BaPtSe₆ [P1̄] by MS0 → directional harmonic mean hole mass ⟨1/mh*⟩⁻¹ 0.888 m0
CsKPdI₄ [Pmmm] by GGA-PBEsol → directional harmonic mean hole mass ⟨1/mh*⟩⁻¹ 0.778 m0, Hill shear modulus 4.74 GPa, E_VRH 12.10 GPa, highest Gamma-point phonon wavenumber of the calculated cell 212.7 cm^-1, Poisson's ratio (Hill) 0.278, aggregate compressional wave velocity VP 1.925 km s⁻¹
Ba₂Ga₄SeS₃Te₄ [Pm] by GGA-PBEsol → directional harmonic mean hole mass ⟨1/mh*⟩⁻¹ 0.591 m0, Hill shear modulus 15.87 GPa, E_VRH 40.14 GPa, highest Gamma-point phonon wavenumber of the calculated cell 342.4 cm^-1, ΔH_mix relative to BaGa₂Se₂Te₂ (Cccm) and BaGa₂S₂Te₂ (Cccm) -0.227 meV per atom, Poisson's ratio (Hill) 0.265
CaNb2O6 [C2/m] by MGGAC (remark: doubtful) → directional harmonic mean hole mass ⟨1/mh*⟩⁻¹ 1.544 m0
KGeO₆I [P312] by MS0 (remark: doubtful) → directional harmonic mean hole mass ⟨1/mh*⟩⁻¹ 4.957 m0
MgGeSbAsO8 [Cm] by vdW-DF-cx (remark: doubtful) → directional harmonic mean hole mass ⟨1/mh*⟩⁻¹ 1.403 m0
CsAuHgTe₂ [Cmme] by GGA-PBEsol → directional harmonic mean hole mass ⟨1/mh*⟩⁻¹ 0.473 m0, Hill shear modulus 4.31 GPa, E_VRH 11.88 GPa, Poisson's ratio (Hill) 0.378, aggregate compressional wave velocity VP 1.740 km s⁻¹
Ti₂Pt₂GeSi [R3m] by rev-vdW-DF2 → directional harmonic mean hole mass ⟨1/mh*⟩⁻¹ 0.705 m0